Simulation summary

crystal, space group, system, method, remark, ¹¹¹Cd isotropic hyperfine coupling constant [MHz], axial hyperfine parameter b of ¹¹¹Cd (defined by A∥ = a + 2b) [MHz]
wurtzite GaN, P63mc, "Ca on Ga's site next to Cd on Ga's site, charge -1, spin 1/2, about Cs symmetry, nucleus: Cd with 4 N at 2.15 to 2.18 Å, part of the defect, 2.18 Å from the atom with the most spin", r2SCAN on HSE06 geometries, the isotropic part lacks core polarization, 191, -11.4
3C-GaP, -, "H_{i}–Cd_{Ga} center, charge -1, spin 1/2, about C3v symmetry, nucleus: Cd with 4 P at 2.50 to 2.68 Å, part of the defect, 4.18 Å from the atom with the most spin", PBEsol on HSE06 geometries, this charge is never the stable one; the isotropic part lacks core polarization, -1078, -48.6